Sr2Ga2Bi in Cmmm, +1% biaxial strain in the (001) plane / r²SCAN / lattice constant a 4.354 Å / lattice constant b 15.07 Å / lattice constant c 4.543 Å / density 5.835 g/cm³ / mean distance to the nearest neighbour 2.987 Å / shortest distance from Bi to its first shell of neighbours 3.164 Å